- 1T-HfSe<sub>2</sub> (P-3m1), biaxial ε<sub>∥</sub> = +1.5%, (0001) plane: PET-OMat-S+D3(BJ) (machine-learned potential) lowest Γ-point phonon frequency excluding acoustic modes (imaginary reported as negative) 87.12 cm^-1
- alpha-HgS: PBE+D3(BJ) lowest Γ-point phonon frequency excluding acoustic modes (imaginary reported as negative) 33.90 cm^-1
- KScHf2O6 (P4/mmm): DFT-PBEsol lowest Γ-point phonon frequency excluding acoustic modes (imaginary reported as negative) -272.8 cm^-1
- In<sub>3</sub>GaSe<sub>3</sub>S (P3m1): PET-OMAD-S+D3(BJ) (machine-learned potential) lowest Γ-point phonon frequency excluding acoustic modes (imaginary reported as negative) 20.75 cm^-1
- Pb<sub>2</sub>CGe (Pm): PET-OMat-S (machine-learned potential) lowest Γ-point phonon frequency excluding acoustic modes (imaginary reported as negative) 11.85 cm^-1
- Ti3C2Ge (P63/mmc), -0.75% biaxial strain in the (0001) plane: DFT-PBEsol lowest Γ-point phonon frequency excluding acoustic modes (imaginary reported as negative) 86.45 cm^-1
- hexagonal close-packed La, biaxial ε<sub>∥</sub> = -1.6%, (0001) plane: revPBE+D3(BJ) lowest Γ-point phonon frequency excluding acoustic modes (imaginary reported as negative) 13.91 cm^-1
- La<sub>3</sub>ScN (Pm-3m): DFT-PBEsol lowest Γ-point phonon frequency excluding acoustic modes (imaginary reported as negative) 76.34 cm^-1
- hcp Lu, uniaxial [0001] strain of -2.25%: DFT-PBE lowest Γ-point phonon frequency excluding acoustic modes (imaginary reported as negative) 72.99 cm^-1
- Ti<sub>4</sub>NbN<sub>5</sub> (R-3m): GFN1-xTB (tight binding) lowest Γ-point phonon frequency excluding acoustic modes (imaginary reported as negative) 70.15 cm^-1
- SrAl<sub>4</sub> (I4/mmm): PET-OMat-S (machine-learned potential) lowest Γ-point phonon frequency excluding acoustic modes (imaginary reported as negative) 79.49 cm^-1
- CsHgSb (P6<sub>3</sub>/mmc): DFT-PBEsol lowest Γ-point phonon frequency excluding acoustic modes (imaginary reported as negative) 26.25 cm^-1